Crystal & Space group & Theory & Computed bandgap energy [eV] \\
\hline
BaHfS4 & C2/c, #15 & HSE06 & 2.81 \\